Calculated properties

* Pt2Si in P-62m, (20-21) surface: DFT-r2SCAN surface energy 1.47 J/m2